Calculated properties

r²SCAN+rVV10 predicts that PCl3 adsorbed on bare Cu(111) (coverage 1.14 per nm², intact) (remark: at best metastable, as a reacted form is lower in r2SCAN+rVV10) has a shortest bond from adsorbate P to surface Cu of 2.18 angstrom and a maximum change in P–Cl bond length upon adsorption of 0.008 angstrom.